First-principles data

Q: What does BLYP give for gold (Fm-3m)?
A: The DOS near E_F (about ±0.2 eV) is 0.306 states/eV per atom, the average band velocity magnitude at E_F is 13.11 10⁵ m/s, the Hill shear modulus is 6.91 GPa, the Hill-averaged Young's modulus is 20.26 GPa, the stiffness matrix element C11 is 109.3 GPa and the stiffness matrix element C12 is 98.71 GPa.
Experimentally, it has a shear modulus of 28 GPa (hard), a Young's modulus of 80 GPa (fcc, 293 K), a C11 of 190 GPa (fcc, 298 K) and a C12 of 157 GPa (fcc).

Q: What does r2SCAN meta-GGA give for Mo2RhCu (P4mm)?
A: The volume is 14.3 Å^3/atom.